Computed values

| formula | space group | case | method | result |
|---|---|---|---|---|
| Fe₂Ba₃O₅ | Immm | - | PBE+U | max. atomic spin moment m_s 3.690 μ_B |
| Bi₃AsSe₂S | Cm | at 8 gigapascals | PBE+D3(BJ) | N(E) within ~0.2 eV of E_F 0.486 states/eV per atom |